First-principles data

According to r2SCAN+rVV10, a Cl atom (bonded to Mo, and to Hf of the surface; one of 2 alike) of intact adsorbed MoO2Cl2 on clean monoclinic HfO₂(1̄11) slab (areal coverage of 0.76 per square nanometer) has a bond length Cl-Mo of 2.53 Å, a bond length Cl-Hf (to the surface) of 2.58 Å and a height above the adsorbate-free surface's top heavy atom of 1.6 Å.
According to r2SCAN+rVV10, a Cl atom (bonded to Mo, and to 2 Mo of the surface; one of 2 alike) of intact adsorbed MoCl5 on Mo(110)-(2×1)-O (θ = 1/2, 3-fold hollow sites) (areal coverage of 0.89 per square nanometer) (remark: partly dissociated, with a bond stretched by over 18%; at best metastable, as a reacted form is lower) has a bond length Cl-Mo of 2.66 Å, a shortest bond length Cl-Mo (to the surface) of 2.53 Å, a longest bond length Cl-Mo (to the surface) of 2.60 Å and a height above the adsorbate-free surface's top heavy atom of 1.0 Å.
At the r2SCAN+rVV10 level, a Cl atom (bonded to Mo, and to Si of the surface) of intact adsorbed MoO2Cl2 on clean (010)-oriented NiSi surface (Pnma convention, b shorter than a and c) (areal coverage of 0.89 per square nanometer) (remark: the thin slab distorts; the surface is metastable, as it has a lower form) shows a bond length Cl-Mo of 2.65 Å, a bond length Cl-Si (to the surface) of 2.17 Å and a height above the adsorbate-free surface's top heavy atom of 2.1 Å.
According to r2SCAN+rVV10, a Cl atom (in Cl4Mo; bonded to Mo, and to Al of the surface; one of 2 alike) of the adsorbed product of the step MoCl5 → MoCl4* + Cl* on Al(111) (clean surface) (areal coverage of 0.91 per square nanometer) (remark: the product may have lower forms) has a bond length Cl-Mo of 2.46 Å, a bond length Cl-Al (to the surface) of 2.31 Å and a height above the adsorbate-free surface's top heavy atom of 2.6 Å.
At the r2SCAN+rVV10 level, a Cl atom (bonded to Mo, and to Cu of the surface) of intact adsorbed MoO2Cl2 on Cu(111) (clean surface) (areal coverage of 1.14 per square nanometer) (remark: partly dissociated, with a bond stretched by over 18%; at best metastable, as a reacted form is lower) shows a bond length Cl-Mo of 2.33 Å, a bond length Cl-Cu (to the surface) of 2.56 Å and a height above the adsorbate-free surface's top heavy atom of 2.7 Å.